Calculated properties

As1 Na3 Se3 (P213)
functional: r2SCAN
D_calc: 3.59 g/cm3
decomposition energy (negative if stable): -39 meV atom⁻¹
cohesive energy: 2.91 eV atom⁻¹

Cu3GeSe4 (I-42m)
functional: r2SCAN
magnetic moment per atom: 0.00 μB per atom

Au2 In1 Yb1 (Fm-3m), (211) surface
functional: r²SCAN+rVV10
vacuum work function: 3.77 eV

O9 Pb3 Ti2 Zr1 (Pmm2)
functional: r²SCAN+U
remark: the crystal is unstable
O2 release energy: 4.62 eV per molecule